The (100) surface of Hg₂Zn₃Se₅ (Imm2) (6.2 Å film) was studied in DFT-LDA, where its electron affinity equals 4.6 eV.
The (110) surface of K₂NaCrF₆ (Fm3̄m) (5.8 Å film) was studied in HISS, where its electron affinity equals 1.5 eV.